Calculated properties

## Rh (Fm-3m), randomly placed As atoms on Rh sites, 12.0 per 100 lattice sites
DFT-PBEsol results
smallest nearest-neighbour separation between arsenic atoms: 2.81 Å
shortest As–Rh distance: 2.43 Å
smallest nearest-neighbour separation between rhodium atoms: 2.56 Å

## baddeleyite (zirconium(IV) oxide), Vac$_\text{O}$-Nb$_\text{Zr}$, charge -2, spin 1/2, on the O site with 4 Zr at a mean 2.21 Å, about C1 symmetry, nucleus: Zr with 7 O at 2.05 to 2.28 Å, 3.47 Å from the atom with the most spin
PBEsol on HSE06 geometries results
remark: hardly checked against measurements for such a metal; the isotropic part is numerically unsure by about 3 MHz; the isotropic part lacks core polarization
⁹¹Zr isotropic hyperfine coupling constant: -9.57 MHz

## wurtzite beryllium monoxide (#186), B$_\text{O}$ center, charge -3, no free-carrier scattering, 1e20 defects/cm³, averaged over directions
PBEsol (partly with r2SCAN force constants) + T-matrix and Boltzmann transport results
remark: the same calculation in r2SCAN missed its lab check on dopants that give free carriers; the defect's scattering is probably a little low
lattice thermal conductivity at 300 K with defect scattering from force-constant changes only: 142 W/m·K

## gas-phase ion-pair formation e⁻ + TeCl(OSiMe3) → Te(OSiMe3)⁺ + Cl⁻ + e⁻
CCSD(T)//ωB97X-D3(BJ) results
remark: not checked against measurements
E$_{th}$ (thermochemical, 0 K): 7.07 eV

## amorphous indium-zinc oxide (1:1 In:Zn), O atom (bonded to 3 In; 3.17 Å from the defect) at an O vacancy (charge 0; the missing O was bonded to 1 In and 2 Zn; nearest metals In at 1.2 Å, Zn at 1.8 Å, Zn at 1.8 Å, In at 3.4 Å and Zn at 3.5 Å)
LAK on r2SCAN geometries results
remark: such values missed their lab check; a learned potential made the glass
electric quadrupole coupling constant C_Q of the O-17 nucleus: 5.02 MHz

## glassy AlOF, ligand transfer F* + BBr3 → Br* + BFBr2, which hands Br to a top Al atom (originally bonded to 4 F and 2 O), 1.39 nm² cell
HSE06-D3(BJ)//r2SCAN+rVV10 results
remark: not checked against measurements; includes a rearrangement after desorption; one site of one small amorphous model; the starting site has a lower form
desorption energy of the gaseous reaction product: -0.43 eV

## amorphous multicomponent oxide with In, Ga and Zn cations in a mole ratio of 2:3:1, O atom (bonded to 3 In and 1 Zn at 2.03 to 2.34 Å), defect-free, quenched sample 7
r2SCAN with semicore states results
remark: such values missed their lab check; a learned potential made the glass
electric quadrupole coupling constant C_Q of the O-17 nucleus: 3.18 MHz

## structurally distorted (100)-oriented cubic TaN with a bare surface, surface Ta atom (bonded to 5 N, and to O of the adsorbate; 0.5 Å below the adsorbate-free surface's top heavy atom) beside reacted SOCl2 (split into OS (on Ta) and 2 × Cl (on Ta)), coverage 0.65 per nm²
r2SCAN ΔSCF on r2SCAN+rVV10 geometries results
remark: its lab check passed, but had no case like this; the thin slab distorts; the surface is metastable, as it has a lower form; the slab is probably too thin, so it may be 0.4 eV off; its calibration, in a metal, may not carry over; other products may be lower
Ta 4f7/2 binding energy (referenced to the Fermi level, calibrated to one measured line): 24.12 eV

## carbon (#227), Mg$_\text{C}$-Be$_\text{C}$, in its lowest form at each charge
DFT-HSE06 results
Fermi level above E$_V$ at which the stable charge state changes between -1 and -2, for a hydrostatic volume change of -1.5%: 3.172 eV
Fermi level above E$_V$ at which the stable charge state changes between -1 and -2, for a hydrostatic volume change of +1.5%: 3.120 eV
ε(-1/-2) − E$_{VBM}$ at -2% (001) biaxial strain, lowest-energy orientation: 3.184 eV
ε(-1/-2) − E$_{VBM}$ at +2% (001) biaxial strain, lowest-energy orientation: 2.922 eV
Fermi level above E$_V$ at which the stable charge state changes between -1 and -2, for the lowest-energy defect orientation at -1% strain under uniaxial stress along [110]: 3.092 eV
Fermi level above E$_V$ at which the stable charge state changes between -1 and -2, for the lowest-energy defect orientation at +1% strain under uniaxial stress along [110]: 3.100 eV

## α-Al2O3 (R-3c), Mg on Al's site next to N on O's site, charge -1, spin 1/2, about C1 symmetry, nucleus: O with 4 Al at 1.85 to 1.98 Å, 2.63 Å from the atom with the most spin
DD-PBE0 on HSE06 geometries results
isotropic ¹⁷O hyperfine constant A$_{iso}$: -10.2 MHz
¹⁷O anisotropic HFCC A$_{aniso}$ (A∥ = A$_{iso}$ + 2A_aniso): -5.18 MHz
nuclear quadrupole coupling constant of ¹⁷O: 2.48 MHz
Voronoi spin population of the atom: 0.028 electrons

## cobalt monoaluminide (#221), in uniaxial strain normal to (100), lateral lattice held
RPBE results
remark: past the first instability in r2SCAN
true stress in tension at 48% strain: 33.9 GPa
true stress in tension at 51% strain: 34.2 GPa
true stress in tension at 54% strain: 34.4 GPa
true stress in tension at 57% strain: 34.4 GPa
true stress in tension at 60% strain: 34.2 GPa
true stress in tension at 63% strain: 33.9 GPa

## C$_2$H$_4$ on Si(100)-(2×1) with each dimer atom capped by a single F, coverage 0.85 per nm², intact
RPBE-D3//r2SCAN+rVV10 results
remark: not checked against measurements; at best metastable, as a reacted form is lower in r2SCAN+rVV10
adsorption energy, defined as E(adsorbate/surface) − E(surface) − E(free adsorbate): -0.16 eV

## added La atom in a-SiN:H (H content 20 at.%), charge +1, mean over cells
DFT-r2SCAN results
remark: not checked against measurements; the glass is a bond-switching model; a lower path may be missing; the guest binds to a flaw of the glass in some cells
barrier for 10 Å migration out of its deepest site: 4.57 eV

## first transition state of HF$_2$⁻-induced aqueous scission of the Si-Si bond in SiF$_3$-Si(OH)$_3$, a silicon cluster model, 3 further explicit waters, etchant at 1 mol/L, associative path; at this point: Si-F forms
B3LYP-D4/C-PCM results
silicon–silicon separation along the bond to the leaving group: 2.349 Å
magnitude of the imaginary wavenumber: 144 1/cm
forming Si–F bond distance: 2.283 Å
∠(forming bond, bond to LG): 82 deg

## V_N + O near the Al$_2$O$_3$/GaN(0001) interface, 0.9 Å into the GaN from interface 2, the N face, (000-1), of GaN against Al2O3
HISS results
remark: one site in one model; shallow levels aren't counted
equilibrium defect charge state across the full band gap of GaN: 1 e

## HCOO* on C$_6$H$_6$-precovered Mo(321), 1.2 C$_6$H$_6$ nm⁻², 1.67 nm² cell
RPBE//rev-vdW-DF2 results
remark: the same calculation in rev-vdW-DF2 missed its lab check on clean surfaces
formation energy relative to H$_2$O(g), CH$_4$(g) and H$_2$(g): 0.38 eV

## HCO* → CH* + O* on C-precovered, Si-terminated Mo$_3$Si(110) (11.1 C/nm²), 1.35 nm² cell
r2SCAN+rVV10//rev-vdW-DF2 results
remark: the same calculation in rev-vdW-DF2 missed its lab check on clean surfaces' barriers; the layer has a lower arrangement that the search missed; the surface itself rearranges; counts from the reactant's rearranged layer; may include a further rebuilding of the surface
E$_{TS}$(covered) − E$_{TS}$(clean), both relative to the gas phase: -0.29 eV

## the reaction Ru(CH2CHCHCH2)(PhEt)* → Ru(CH2CHCCH2)(PhEt)* + H* on Ru(10-15) precovered with 5.9 NH per nm², 1.69 nm² cell, PhEt: ethylbenzene
r2SCAN+rVV10//rev-vdW-DF2 results
remark: the same calculation in rev-vdW-DF2 missed its lab check on clean surfaces' barriers; the layer rearranges into a higher form than its reference, and a lower one may exist; the search may have missed a lower arrangement of the layer; it binds differently on the clean surface
E$_{TS}$(covered) − E$_{TS}$(clean), both relative to the gas phase: 2.90 eV

## the reaction Ni(CH3CH(CH3)NCHCHNC(CH3)CH3)(iPr-dad)* → Ni(iPr-dad)* + CH3CH(CH3)NCHCHNC(CH3)CH3* on Ni/Si-terminated NiSi(010) (axes b < a < c), iPr-dad: 1,4-diisopropyl-1,4-diazabutadiene
harmonic transition-state theory on r2SCAN+rVV10//rev-vdW-DF2 results
remark: the same calculation in rev-vdW-DF2 missed its lab check on barriers; the surface itself rearranges
common logarithm of the rate constant of the back reaction in s⁻¹ per site, at 300 °C and unit coverages: -10.1

## clean silicon (001) 2×1 surface under an equibiaxial in-plane strain of −1.5%, reaction Bi (adatom) + Si (top layer) → Bi (top layer) + Si (adatom) (an adatom's exchange into the top layer), 2.29 nm² cell
r2SCAN+rVV10 results
remark: not checked against measurements
reaction energy (ΔE$_{rxn}$): -0.13 eV

## 3C-carborundum, B$_\text{C}$-Al$_\text{Si}$, in its lowest form at each charge
DD-r2SCAN results
remark: not checked against measurements
minimum principal component of the elastic dipole tensor for q = 0 (positive = expansive): 2.5 eV
second-largest principal component of the elastic dipole tensor for charge state 0 (positive if the defect expands the lattice): 17.2 eV
largest principal value of the elastic dipole tensor in charge state 0 (positive for lattice expansion): 17.2 eV

## interstitial Ir in amorphous Ta$_3$N$_5$, charge +2, Fermi level at mid-gap, mean over cells' lowest sites
DFT-r2SCAN results
remark: not checked against measurements; a learned potential made the glass; charge or spin leaves the guest in some cells
E$_{sol}$ vs. bulk Ir: 0.30 eV
incorporation energy relative to an isolated Ir atom: -6.80 eV

## amorphous In-Ga-Zn oxide (In:Ga:Zn = 1:4:1), O atom (bonded to 1 In and 2 Ga; 3.23 Å from the defect) at interstitial H (charge -1; as a hydroxyl; nearest metals In at 2.4 Å, Ga at 2.5 Å, Ga at 2.7 Å, In at 2.8 Å and In at 2.8 Å)
DFT-r2SCAN results
remark: such values missed their lab check; a learned potential made the glass; metals trap two of the electrons, and in HSE06 such forms are almost never as stable as charge +1; includes a lasting rearrangement of the glass
electric quadrupole coupling constant C_Q of the O-17 nucleus: 6.71 MHz
EFG asymmetry parameter η: 0.39

## an extra Co atom in silicon-rich hydrogenated amorphous silicon nitride (SiN:H) with 13% H, Fermi level at mid-gap
HSE06 on r2SCAN geometries results
remark: not checked against measurements; the glass is a bond-switching model; no lower charge was tried; this method may prefer other sites
lowest-energy charge state: -1 e